Calculations on WPtCu (P4/nmm, No. 129) with DFT-LDA yield a D(E) averaged from about 0.4 eV below to about 0.4 eV above E$_F$ of 0.440 states/eV per atom.
With GGA-PBEsol, we obtain for ZrO$_2$ (P4$_2$/nmc, No. 137) a VRH shear modulus G of 76.91 GPa, an E$_{VRH}$ of 203.4 GPa, a C11 of 372.6 GPa, a C12 of 223.3 GPa, a C13 of 65.40 GPa and a C33 of 311.6 GPa. In experiments on ZrO2 (P42/nmc), the Young's modulus is 210 GPa (tetragonal, ceramic, Y2O3-stabilised (Y-TZP)). In experiments on ZrO2 (baddeleyite, P21/c), the shear modulus is 97 GPa.
With optB88-vdW, we obtain for LiMgIr$_4$Sn$_4$ (P2$_1$/m, No. 11) ((2+2) SL) a calculated bandgap of 0.00 eV.
Calculations on Ba$_2$MgCu$_3$Sb$_2$P$_2$ (Pmm2, No. 25) ((1+1) SL) with DFT-LDA (remark: doubtful: it includes the strain energy of another functional's geometry) yield an E$_f$ of -0.56 eV per atom.
With vdW-DF-cx, we obtain for SrPt$_2$GeSi (P4/nmm, No. 129) (remark: doubtful: the cells may differ in a second way, such as a distortion that only some of them made, so their differences needn't come from the stated change) a D(E) averaged from about 0.4 eV below to about 0.4 eV above E$_F$ of 0.483 states/eV per atom.
With vdW-DF-cx, we obtain for BaCaAu6Ga2 (P4mm) (1 + 1 superlattice) a D(E) averaged from about 0.4 eV below to about 0.4 eV above E$_F$ of 0.417 states/eV per atom.
With GGA-PBEsol, we obtain for PuIr$_3$B$_2$ (P6/mmm, No. 191) an E$_f$ of -0.60 eV per atom.
Calculations on CaLaCu$_2$Si$_2$Ge$_2$ (Amm2, No. 38) ((1+1) SL) with HSE yield a mean atomic volume of 19.0 Å³ per atom.